Simulation summary

DFT-HSE06 run on alpha-quartz SiO2 (space group P3221), Zr on Si's site next to a vacancy of O, charge +1, spin 1/2, about C1 symmetry, nucleus: Si with 3 O at 1.58 to 1.59 Å, with the most spin (remark: this charge is never the stable one) finished: spin density integrated over the atom's Voronoi cell = 0.450 electrons, s-orbital spin population in the atom's PAW sphere = 0.043 electrons, PAW-sphere p spin population of the atom = 0.082 electrons, d-orbital spin population in the atom's PAW sphere = 0.035 electrons
optB88-vdW//rev-vdW-DF2 run on D022 TiAl3 finished: E_form = -0.40 eV per atom [observed: formation enthalpy = -34 kcal/mol]
optB86b-vdW on r2SCAN geometries run on MoSi2 (space group I4/mmm), Sn on Si's site (remark: not checked against measurements; may not be converged with the cell's size) finished: heat of solution of tin (references: bulk Sn and bulk Si) = 1.95 eV
DFT-HSE06 run on zinc-blende GaP (space group F-43m), substitutional Li on the Ga site (Li_Ga), most favourable atomic arrangement for each defect charge (remark: not checked against measurements) finished: isotropic elastic dipole in charge state -2 with the Fermi level at the VBM (positive for lattice expansion) = -0.1 eV
r2SCAN+rVV10 run on Gd/Nb co-substituted ZrO2 (monoclinic, P21/c) with cation fractions of 3.12% and 3.12%, respectively, fully relaxed, single Zr30GdNbO64 SQS (remark: not checked against measurements) finished: min(apc, bpc, cpc) = 5.132 Å, intermediate pseudocubic lattice parameter = 5.239 Å, longest pseudocubic lattice parameter = 5.288 Å
r2SCAN+rVV10 run on Ru(0001) with one hcp-bound O atom per four top-layer Ru atoms (2×2 periodicity), surface Ru atom (bonded to H, O and 9 Ru, and to C of the adsorbate; 1.0 Å below the adsorbate-free surface's top heavy atom) beside the adsorbed product of the step Pt(MeCp)Me3 → C9H15Pt* + H* (Pt(MeCp)Me3 dissociates at a C-H bond of the ring's methyl), at a coverage of 0.99/nm² (remark: the product may have lower forms) finished: d(Ru–H) = 1.88 Å, d(Ru–O) = 2.05 Å, d_min(Ru–Ru) = 2.56 Å, longest Ru-Ru bond distance = 2.88 Å, r(Ru_surf–C_ads) = 2.23 Å
DFT-r2SCAN run on zirconium nitride (ZrN) (space group Fm-3m), sheared along [11-2] on (111), cell otherwise free to relax (remark: past the first instability in r2SCAN) finished: min. Zr-N distance at max. stress (neighbors defined at zero strain) = 2.06 Å, d_max(Zr–N) at peak stress over pairs that are neighbors at zero strain = 2.70 Å
a collision-limit estimate on PBE0-D3(BJ) run on gas-phase reaction ZnCl(StBu) → ZnCl + StBu (remark: not checked against measurements) finished: log10 of the upper-bound first-order rate constant (s⁻¹) in the high-pressure limit at 200 °C = -17.2, log10 of the upper-bound first-order rate constant (s⁻¹) in the high-pressure limit at 300 °C = -11.0, log10 of the upper-bound first-order rate constant (s⁻¹) in the high-pressure limit at 400 °C = -6.6